Calculated properties

Ta3Ni2Si (Fd-3m, No. 227) was studied in r2SCAN meta-GGA, where its enthalpy of formation equals -0.43 eV/atom.

TaIr7 (P4/mmm, No. 123) was studied in r2SCAN meta-GGA, where its enthalpy of formation equals -0.36 eV/atom.